DFT results

| crystal | space group | functional | remark | mean electron effective mass [m_e] |
|---|---|---|---|---|
| trigonal BaGaPO | P3m1, #156 | r2SCAN | doubtful | 0.30 |
| monoclinic ordered Na$_{0.5}$Li$_{0.5}$AuPbTe$_{2}$ | P2, #3 | r2SCAN | - | 0.24 |
| tetragonal AgAlGeSe$_{4}$ | I$\bar{4}$, #82 | HSE06 | - | 0.21 |
| tetragonal ordered AlAs$_{0.875}$Sb$_{0.125}$ | P$\bar{4}$m2, #115 | PBEsol | - | 0.21 |
| Rb3PTe4 | I-43m | PBEsol | - | 0.54 |
| Cs2Be2Br5Cl | Cm | r2SCAN | - | 0.36 |
| rhombohedral ordered CdIn$_{1.5}$Al$_{0.5}$O$_{4}$ | R$\bar{3}$m, #166 | r2SCAN | - | 0.23 |
| monoclinic ordered SnS$_{0.5}$Te$_{0.5}$Se | Cm, #8 | optPBE-vdW | - | 0.51 |
| trigonal BaPbSO$_{6}$ | P312, #149 | HISS+SOC | - | 0.51 |
| tetragonal LaBiO$_{2}$I$_{2}$ | P4mm, #99 | r²SCAN+D3(BJ) | - | 0.26 |
| monoclinic InGa$_{3}$Al$_{2}$N$_{6}$ | Cm, #8 | PBEsol | - | 0.18 |
| ScHBrI | R3m | HSE06+D3(BJ) | - | 0.98 |
| monoclinic As$_{4}$Se$_{5}$ | P2$_{1}$/m, #11 | PBEsol+D3(BJ) | - | 0.38 |
| Ga7AlSe8 | P3m1 | r²SCAN+D3(BJ) | - | 0.44 |
| tetragonal B$_{2}$CTe | I$\bar{4}$2d, #122 | r2SCAN | - | 0.26 |
| orthorhombic ordered Mg$_{0.25}$Zn$_{0.75}$Te$_{0.5}$S$_{0.25}$Se$_{0.25}$ | Amm2, #38 | HSE06 | - | 0.16 |